r2SCAN run on Sn3Si4C3 [R3m], +2% biaxial strain parallel to (0001) finished: lattice strain Δd/d0 of the (0001) planes = -0.784 %
r2SCAN+D3(BJ) run on Hf3PtSe8 [P-3m1], -0.8% biaxial strain in the (0001) plane finished: lattice strain Δd/d0 of the (0001) planes = 0.501 %
PBEsol run on Sn4Se3Te [R-3m], +0.75% biaxial strain parallel to (0001) finished: lattice strain Δd/d0 of the (0001) planes = -0.792 %
r2SCAN+D3(BJ) run on TiF [R-3m], -1% biaxial strain in the (0001) plane finished: lattice strain Δd/d0 of the (0001) planes = 0.749 %
r2SCAN run on Al2InSc2N5 [R-3m], -2.4% biaxial strain parallel to (0001) finished: lattice strain Δd/d0 of the (0001) planes = 0.891 %
r2SCAN+D3(BJ) run on ZrS2 [R-3m], +1.5% biaxial strain parallel to (0001) finished: lattice strain Δd/d0 of the (0001) planes = -0.918 %
r2SCAN run on Sn2GeSi5 [P3m1], -1.6% biaxial strain parallel to (0001) finished: lattice strain Δd/d0 of the (0001) planes = 0.553 %
r2SCAN+D3(BJ) run on PtSnZr2Se8 [P3m1], +3% biaxial strain parallel to (0001) finished: lattice strain Δd/d0 of the (0001) planes = -2.631 %
r2SCAN run on ThSrBr6 [R-3], +2% biaxial strain parallel to (0001) finished: lattice strain Δd/d0 of the (0001) planes = -1.622 %
r2SCAN run on SnHgYb [P63mc], -1% biaxial strain parallel to (0001) finished: lattice strain Δd/d0 of the (0001) planes = 0.871 %
r2SCAN run on NaAgLiSb [P63mc], -1% biaxial strain in the (0001) plane finished: lattice strain Δd/d0 of the (0001) planes = 0.316 %
HSE06 run on Mn3Mg3Se4Te2 [P3m1], +3% biaxial strain parallel to (0001) (remark: not the ground state) finished: lattice strain Δd/d0 of the (0001) planes = -2.459 %